Calculated properties

B1WC gives orthorhombic La1 Mg1 N1 S1 (space group Pmc21, orthorhombic) a computed E_gap of 0.92 eV. vdW-DF-cx gives tetragonal La4 Mg3 Y1 (110) (space group P4/mmm, tetragonal) (8.2 Å thin film) a computed E_gap of 0.00 eV.